amorphous indium gallium zinc oxide with an atomic ratio of In:Ga:Zn = 1:3:6, In atom (neighbours O at 2.05, 2.07, 2.16 and 2.18 Å; nearest metal Zn at 3.04 Å; 3.99 Å from the defect) at an O vacancy holding one H (charge 0; as H on metal; the missing O was bonded to 2 Ga and 2 Zn; nearest metals Ga at 1.8 Å, Ga at 2.1 Å, Zn at 2.5 Å, Zn at 2.9 Å and Zn at 2.9 Å) by LAK on r2SCAN geometries (remark: not checked against measurements; a learned potential made the glass; the isotropic part lacks core polarization; this form is never the stable one in HSE06) -> ¹¹⁵In Fermi contact hyperfine coupling 395 MHz, smallest-magnitude eigenvalue of the In-115 hyperfine matrix 362 MHz, A_mid(¹¹⁵In) (hyperfine principal value of intermediate magnitude) 368 MHz, ¹¹⁵In hyperfine coupling tensor principal component (largest in magnitude) 456 MHz
amorphous In-Ga-O with In:Ga = 1:2, In atom (neighbours O at 2.07, 2.07, 2.11, 2.12 and 2.42 Å; nearest metal Ga at 3.16 Å; 4.35 Å from the defect) at an O vacancy with one H 2.4 Å away (charge 0; as H on metal; the missing O was bonded to 2 In and 1 Ga; the metals nearest to the vacant site are Ga at 1.7 Å, In at 2.0 Å, In at 2.6 Å, In at 3.1 Å and Ga at 3.5 Å) by LAK on r2SCAN geometries (remark: not checked against measurements; a learned potential made the glass; the isotropic part lacks core polarization; this form is never the stable one in HSE06) -> ¹¹⁵In Fermi contact hyperfine coupling 67.9 MHz, smallest-magnitude eigenvalue of the In-115 hyperfine matrix 66.0 MHz, A_mid(¹¹⁵In) (hyperfine principal value of intermediate magnitude) 66.3 MHz, ¹¹⁵In hyperfine coupling tensor principal component (largest in magnitude) 71.5 MHz
amorphous indium gallium zinc oxide with an atomic ratio of In:Ga:Zn = 2:3:1, In atom (neighbours O at 2.08, 2.09, 2.10 and 2.18 Å; nearest metal Ga at 2.96 Å; 1.67 Å from the defect) with the most spin in its sphere at an O vacancy with one H 4.0 Å away (charge 0; as H on metal; the missing O was bonded to 2 In and 2 Ga; the metals nearest to the vacant site are In at 1.7 Å, Zn at 1.8 Å, Ga at 2.2 Å, Ga at 3.2 Å and Ga at 3.6 Å) by HSE06 on r2SCAN geometries (remark: not checked against measurements; a learned potential made the glass; it may ionize in a larger cell; this method's Ga and In couplings were 30 to 70% too small in two measured radicals; the isotropic part lacks core polarization; this form is never the stable one in HSE06) -> ¹¹⁵In Fermi contact hyperfine coupling 1828 MHz, smallest-magnitude eigenvalue of the In-115 hyperfine matrix 1749 MHz, A_mid(¹¹⁵In) (hyperfine principal value of intermediate magnitude) 1755 MHz, ¹¹⁵In hyperfine coupling tensor principal component (largest in magnitude) 1979 MHz
low-density non-crystalline InGaZnO₄ (mass density 5.53 g/cm³), In atom (neighbours O at 2.09, 2.10, 2.10, 2.20 and 2.24 Å; nearest metal In at 3.12 Å; 5.58 Å from the defect) at an O vacancy with one H 2.6 Å away (charge 0; as H on metal; the missing O was bonded to 1 Ga and 3 Zn; the metals nearest to the vacant site are Ga at 2.0 Å, Zn at 2.3 Å, Zn at 2.6 Å, Zn at 2.8 Å and Zn at 3.3 Å) by LAK on r2SCAN geometries (remark: not checked against measurements; a learned potential made the glass; the structure isn't a minimum in HSE06; it may ionize in a larger cell; the isotropic part lacks core polarization; this form is never the stable one in HSE06) -> ¹¹⁵In Fermi contact hyperfine coupling 84.0 MHz, smallest-magnitude eigenvalue of the In-115 hyperfine matrix 83.0 MHz, A_mid(¹¹⁵In) (hyperfine principal value of intermediate magnitude) 83.0 MHz, ¹¹⁵In hyperfine coupling tensor principal component (largest in magnitude) 86.0 MHz
amorphous In-Ga oxide (In:Ga = 3:1), In atom (neighbours O at 2.14, 2.14, 2.16, 2.21, 2.22 and 2.25 Å; nearest metal In at 2.99 Å; 2.77 Å from the defect) at an O vacancy with one H 3.9 Å away (charge 0; as H on metal; the missing O was bonded to 1 In and 2 Ga; the metals nearest to the vacant site are Ga at 1.4 Å, In at 2.2 Å, In at 2.5 Å, In at 2.6 Å and In at 3.6 Å) by HSE06 on r2SCAN geometries (remark: not checked against measurements; a learned potential made the glass; this method's Ga and In couplings were 30 to 70% too small in two measured radicals; the isotropic part lacks core polarization; this form is never the stable one in HSE06) -> ¹¹⁵In Fermi contact hyperfine coupling 48.3 MHz, smallest-magnitude eigenvalue of the In-115 hyperfine matrix 45.4 MHz, A_mid(¹¹⁵In) (hyperfine principal value of intermediate magnitude) 45.8 MHz, ¹¹⁵In hyperfine coupling tensor principal component (largest in magnitude) 53.7 MHz
amorphous In-Ga-Zn oxide (In:Ga:Zn = 10:1:1), In atom (neighbours O at 2.02, 2.10, 2.11, 2.12 and 2.33 Å; nearest metal In at 3.09 Å; 4.46 Å from the defect) at an O vacancy (charge +1; the missing O was bonded to 3 In; nearest metals In at 2.2 Å, In at 2.3 Å, In at 2.8 Å, Zn at 3.6 Å and In at 3.7 Å) by LAK on r2SCAN geometries (remark: not checked against measurements; a learned potential made the glass; it may ionize in a larger cell; the isotropic part lacks core polarization; this form is never the stable one in HSE06) -> ¹¹⁵In Fermi contact hyperfine coupling 78.2 MHz, smallest-magnitude eigenvalue of the In-115 hyperfine matrix 74.0 MHz, A_mid(¹¹⁵In) (hyperfine principal value of intermediate magnitude) 74.6 MHz, ¹¹⁵In hyperfine coupling tensor principal component (largest in magnitude) 86.1 MHz
amorphous In-Zn-O with In:Zn = 5:1, In atom (neighbours O at 2.04, 2.04 and 2.15 Å; nearest metal Zn at 3.13 Å; 2.71 Å from the defect) with the most spin in its sphere at an O vacancy holding one H (charge 0; as H on metal; the missing O was bonded to 4 In; nearest metals In at 1.8 Å, In at 2.4 Å, In at 2.7 Å, In at 2.7 Å and Zn at 3.4 Å) by r2SCAN (remark: not checked against measurements; a learned potential made the glass; it may ionize in a larger cell; this method's Ga and In couplings were 30 to 70% too small in two measured radicals; the isotropic part lacks core polarization; this form is never the stable one in HSE06) -> ¹¹⁵In Fermi contact hyperfine coupling 3368 MHz, smallest-magnitude eigenvalue of the In-115 hyperfine matrix 3276 MHz, A_mid(¹¹⁵In) (hyperfine principal value of intermediate magnitude) 3277 MHz, ¹¹⁵In hyperfine coupling tensor principal component (largest in magnitude) 3551 MHz
amorphous In-Ga oxide (In:Ga = 2:1), In atom (neighbours O at 1.99, 2.20, 2.21 and 2.59 Å; H at 2.07 Å; nearest metal Ga at 3.02 Å; 1.75 Å from the defect) with the most spin in its sphere at an O vacancy holding one H (charge 0; as H on metal; the missing O was bonded to 2 In and 2 Ga; nearest metals In at 1.8 Å, Ga at 2.1 Å, In at 2.5 Å, Ga at 2.9 Å and In at 3.0 Å) by r2SCAN (remark: not checked against measurements; a learned potential made the glass; it may ionize in a larger cell; this method's Ga and In couplings were 30 to 70% too small in two measured radicals; the isotropic part lacks core polarization; this form is never the stable one in HSE06) -> ¹¹⁵In Fermi contact hyperfine coupling 3169 MHz, smallest-magnitude eigenvalue of the In-115 hyperfine matrix 3092 MHz, A_mid(¹¹⁵In) (hyperfine principal value of intermediate magnitude) 3096 MHz, ¹¹⁵In hyperfine coupling tensor principal component (largest in magnitude) 3319 MHz
amorphous indium gallium zinc oxide with an atomic ratio of In:Ga:Zn = 2:1:2, In atom (neighbours O at 2.05, 2.08, 2.18 and 2.24 Å; H at 2.23 Å; nearest metal In at 3.13 Å; 1.89 Å from the defect) at an O vacancy with one H 3.6 Å away (charge 0; as H on metal; the missing O was bonded to 1 In, 1 Ga and 1 Zn; the metals nearest to the vacant site are In at 1.9 Å, In at 2.0 Å, In at 2.1 Å, In at 3.3 Å and In at 3.8 Å) by r2SCAN (remark: not checked against measurements; a learned potential made the glass; this method's Ga and In couplings were 30 to 70% too small in two measured radicals; the isotropic part lacks core polarization; this form is never the stable one in HSE06) -> ¹¹⁵In Fermi contact hyperfine coupling 692 MHz, smallest-magnitude eigenvalue of the In-115 hyperfine matrix 633 MHz, A_mid(¹¹⁵In) (hyperfine principal value of intermediate magnitude) 647 MHz, ¹¹⁵In hyperfine coupling tensor principal component (largest in magnitude) 796 MHz
amorphous In-Ga-Zn oxide (In:Ga:Zn = 3:2:1), In atom (neighbours O at 2.03, 2.04, 2.17, 2.22, 2.33 and 2.48 Å; nearest metal In at 3.07 Å; 4.85 Å from the defect) at an O vacancy holding one H (charge 0; as H on metal; the missing O was bonded to 2 In, 1 Ga and 1 Zn; nearest metals Zn at 1.9 Å, Ga at 2.0 Å, In at 2.5 Å, In at 3.0 Å and In at 3.6 Å) by HSE06 on r2SCAN geometries (remark: not checked against measurements; a learned potential made the glass; it may ionize in a larger cell; this method's Ga and In couplings were 30 to 70% too small in two measured radicals; the isotropic part lacks core polarization; this form is never the stable one in HSE06) -> ¹¹⁵In Fermi contact hyperfine coupling 193 MHz, smallest-magnitude eigenvalue of the In-115 hyperfine matrix 191 MHz, A_mid(¹¹⁵In) (hyperfine principal value of intermediate magnitude) 191 MHz, ¹¹⁵In hyperfine coupling tensor principal component (largest in magnitude) 196 MHz
amorphous In-Ga-Zn oxide (In:Ga:Zn = 3:1:2), In atom (neighbours O at 2.05, 2.06, 2.13, 2.17 and 2.20 Å; nearest metal In at 3.38 Å; 5.12 Å from the defect) at an O vacancy with one H 2.7 Å away (charge 0; as H on metal; the missing O was bonded to 1 In, 1 Ga and 2 Zn; the metals nearest to the vacant site are Ga at 1.7 Å, In at 2.0 Å, Zn at 2.8 Å, Zn at 3.0 Å and Zn at 3.0 Å) by r2SCAN (remark: not checked against measurements; a learned potential made the glass; it may ionize in a larger cell; this method's Ga and In couplings were 30 to 70% too small in two measured radicals; the isotropic part lacks core polarization; this form is never the stable one in HSE06) -> ¹¹⁵In Fermi contact hyperfine coupling 109 MHz, smallest-magnitude eigenvalue of the In-115 hyperfine matrix 106 MHz, A_mid(¹¹⁵In) (hyperfine principal value of intermediate magnitude) 106 MHz, ¹¹⁵In hyperfine coupling tensor principal component (largest in magnitude) 115 MHz
amorphous In-Ga-Zn oxide (In:Ga:Zn = 5:1:3), metal with the most spin at an O vacancy holding one H (charge 0; with one electron trapped on metals) by r2SCAN (remark: not checked against measurements; a learned potential made the glass; this method's Ga and In couplings were 30 to 70% too small in two measured radicals; the isotropic part lacks core polarization; such forms are almost never the stable ones; some sites may ionize in a larger cell; some sites aren't minima in HSE06; some sites ionize in HSE06) -> isotropic ¹¹⁵In hyperfine coupling, mean over 4 sites where that is In 3193 MHz, A_iso(¹¹⁵In) (min. of 4 sites where that metal is In) 1529 MHz, isotropic part of the ¹¹⁵In hyperfine tensor (highest across 4 sites where the atom concerned is In) 5178 MHz, 1σ of the isotropic ¹¹⁵In HFC over 4 sites where that metal is In 1511 MHz